DFT results

Compound	Space group	Case	Theory	Remark	Calculated band gap [eV]
Ti2MoMn3	P4/mmm	(110) surface, 8.3 Å film	r2SCAN	doubtful	0.00
Mg4SeTe3	R3m	(11-20) face, t_film = 4.5 Å	HSE06	-	3.77
MoOICl3	P1	-	ωB97X	-	5.04
Nb2TaSe6H3	Cm	-	GW (G0W0 from r²SCAN)	-	2.29
SiSn	P4322	-	GW (G0W0 from r²SCAN)	-	0.47
TaZr4S10	C2/m	-	rVV10	-	0.00
PtRh4	I4/m	(101) face, t_film = 9.7 Å	PBEsol	-	0.00
RuGeSi	P4/nmm	(001) face, t_film = 16.1 Å	mBEEF	-	0.00
Zr2N2O	C2/m	(010) face, t_film = 6.4 Å	HSE12s	-	2.34
CoMo4Nb5	P4/mmm	(110) face, t_film = 4.5 Å	HSE06	-	0.00
SnPd7Ge2	I4/mmm	-	HSE06	-	0.00
PdRhBaSb2	-	(100) surface slab, slab thickness of about 9 Å, indexed in the ordered cell, Rh atoms nearest the surface replaced with Ni	mBEEF	-	0.00